Calculations on a Si interstitial (Si_i) in tetragonal hafnium silicide Hf2Si [I4/mcm] (non-split, open-site interstitial, lowest E_f of those found) with PBEsol + dilute-defect thermodynamics (remark: not checked against measurements) yield an effective formation energy at 300 °C in the stoichiometric crystal of 4.51 eV, an apparent defect formation energy at 300 °C, 0.2 at.% excess Hf of 6.81 eV and an apparent defect formation energy at 300 °C, 0.2 at.% excess Si of 2.79 eV.